First-principles data

Q: What does r²SCAN+rVV10 give for one Re adatom on free-standing monolayer 1H-MoS2 with a 21.8° pentagon-heptagon tilt boundary containing Mo-Mo bonds (where it lands)?
A: The net atomic charge of Re from Bader analysis is 0.32 e, the Hirshfeld atomic spin moment, Re is 0.19 Bohr magnetons, the net spin moment is 1 Bohr magnetons, the shortest Re-S distance is 2.39 Å and the shortest Re-Mo distance is 2.42 Å.

Task: estimate the r²SCAN result for Re_Cu at the (111) intrinsic stacking fault in Cu [Fm-3m].
Answer: rhenium Bader net charge at the nearest site to the fault plane 0.02 e, nearest-neighbor distance of Re on the site nearest the fault plane 2.555 Å, Q_Bader(Re), far from the fault 0.01 e, shortest interatomic distance to Re at a site far from the fault 2.558 Å and relaxation volume Ω_rel in the bulk-like region distant from the fault 4.4 Å3